Computed values

Formula  Symmetry  System  Theory  Result
antifluorite K₂PtCl₆  -  free holes  r2SCAN+SOC  Seebeck coefficient S at T = 600 K and doping concentration 1e+18 cm⁻³ 774 μV K⁻¹; Seebeck coefficient S at T = 600 K and doping concentration 1e+19 cm⁻³ 576 μV K⁻¹; Seebeck coefficient S at T = 600 K and doping concentration 1e+20 cm⁻³ 377 μV K⁻¹; Seebeck coefficient S at T = 600 K and doping concentration 1e+21 cm⁻³ 176 μV K⁻¹
Ag1 O8 Sc1 Se2  C2/m  electron carriers  r2SCAN+SOC  Seebeck coefficient S at T = 900 K and doping concentration 1e+18 cm⁻³ -659 μV K⁻¹; Seebeck coefficient S at T = 900 K and doping concentration 1e+19 cm⁻³ -462 μV K⁻¹; Seebeck coefficient S at T = 900 K and doping concentration 1e+20 cm⁻³ -272 μV K⁻¹; Seebeck coefficient S at T = 900 K and doping concentration 1e+21 cm⁻³ -110 μV K⁻¹
lithium silver iridium oxide (LiAg₃Ir₂O₆)  C2/m  300 K  DFT (r2SCAN)  frequency below which phonons contribute 50% of κL in 100 nm grains 63 1/cm; frequency below which phonons contribute 90% of κL in 100 nm grains 175 1/cm
intermetallic NdAgPb  P6₃mc  -  hybrid DFT (HSE06)  intrinsic Seebeck coefficient along the a axis at 300 K -15 μV K⁻¹; intrinsic Seebeck coefficient along the a axis at 600 K -22 μV K⁻¹; intrinsic Seebeck coefficient along the a axis at 900 K -23 μV K⁻¹; undoped thermopower at 300 K with ∇T along c -27 μV K⁻¹; undoped thermopower at 600 K with ∇T along c -46 μV K⁻¹; undoped thermopower at 900 K with ∇T along c -54 μV K⁻¹
ordered CdSe₀.₅S₀.₅  I4̄2d  -  HSE06+SOC  intrinsic carrier conc. (T = 900 K) 5.6e+14 cm^-3
Ag2CuPO4  P1  -  DFT (r2SCAN)  formation energy from the elements -1.25 eV per atom
S1 Si1 Te1  P2₁/c  free holes  r2SCAN+SOC  Seebeck coefficient S at T = 600 K and doping concentration 1e+18 cm⁻³ 766 μV K⁻¹; Seebeck coefficient S at T = 600 K and doping concentration 1e+19 cm⁻³ 567 μV K⁻¹; Seebeck coefficient S at T = 600 K and doping concentration 1e+20 cm⁻³ 370 μV K⁻¹; Seebeck coefficient S at T = 600 K and doping concentration 1e+21 cm⁻³ 177 μV K⁻¹
Ba4In6O13  Iba2  -  DFT (r2SCAN)  vibrational Helmholtz energy A_vib at 50 K 49 meV/atom; vibrational Helmholtz energy A_vib at 100 K 46 meV/atom; vibrational Helmholtz energy A_vib at 200 K 32 meV/atom; vibrational Helmholtz energy A_vib at 298 K 8 meV/atom; vibrational Helmholtz energy A_vib at 600 K -103 meV/atom; vibrational Helmholtz energy A_vib at 1000 K -307 meV/atom